Hf4RuCu (#123) by r²SCAN => reflectivity for light of wavelength 450 nm 51 %, reflectivity for light of wavelength 550 nm 49 %, reflectivity for light of wavelength 633 nm 53 %, reflectivity for light of wavelength 650 nm 54 %